| formula | space group | system | theory | remark | density of states within about 0.4 eV of the Fermi energy [states/eV per atom] |
|---|---|---|---|---|---|
| TiNbW2Al12 | Pmmm | neutral W vacancy, 32-atom cell | mBEEF | - | 0.274 |
| NiP2 | #58 | point defect Ag_Ni, 12.5% Ag | r²SCAN | - | 0.281 |
| C2P2TiV3 | #156 | - | PBEsol | doubtful: the average over energy may be far from the value at the Fermi level itself, and can even change the other way | 0.385 |
| ZrPd14In | P4/mmm | - | AM05 | - | 1.097 |